First-principles data

gallium mononitride (GaN), pair made of iron at the gallium position and a nitrogen interstitial, charge -1, spin 3/2, about Cs symmetry, nucleus: Ga with 4 N at 1.86 to 1.94 Å, 3.35 Å from the atom with the most spin, mean of 2 alike by DD-PBE0 on HSE06 geometries (remark: the isotropic part lacks core polarization) -> Fermi contact term for ⁶⁹Ga 19.3 MHz, ⁶⁹Ga anisotropic hyperfine parameter b (A∥ = a + 2b) 1.17 MHz
β-gallia, silver at the gallium position, charge 0, spin 1, on the Ga site with 6 O at a mean 2.00 Å, about Cs symmetry, nucleus: Ga with 6 O at 1.93 to 2.09 Å, 3.13 Å from the atom with the most spin, mean of 2 alike by HSE (remark: the isotropic part lacks core polarization) -> Fermi contact term for ⁶⁹Ga -15.4 MHz, ⁶⁹Ga anisotropic hyperfine parameter b (A∥ = a + 2b) 0.17 MHz